Computed values

According to PBEsol, the orthorhombic Pb$_3$S$_2$Se (001) surface (Immm) (12.7 Å film) has a calculated VBM–CBM gap of 0.90 eV.
According to SCAN, tetragonal Nb$_2$SrBaO$_6$ (P4/mmm) (remark: doubtful) has a mean density of states in a window of roughly ±0.4 eV centred on E$_F$ of 0.243 states/eV per atom.
According to PBE+D3(BJ), the (100) surface of orthorhombic Cu2GeSe3 (Imm2) (4.0 Å film) has an ionisation energy of 4.70 eV.
According to SevenNet-l3i5 (machine-learned potential), a neutral W vacancy defect in rhombohedral W$_2$MoN$_3$ (R32) (24-atom cell, from the pure elements) has a defect formation enthalpy ΔH$_f$ of -0.57 eV.
According to PBEsol+D3, a nanosheet of hexagonal ordered InTe$_{0.5}$Se$_{0.5}$ (P6$_3$mc) (2 layers) has a CBM effective mass of 0.15 m₀.
At the LDA level, trigonal GaInNSb (P3m1) (remark: doubtful: it includes the strain energy of another functional's geometry) shows a ΔH$_f$ of -0.04 eV per atom.
At the PBEsol level, monoclinic Ru$_2$CSi (P2$_1$) shows a ΔH$_f$ of 0.09 eV per atom.
According to PBE, Ag substituting for Ni in YNi2 (Fd-3m) (1 in 16) has a substitution energy of 0.68 eV.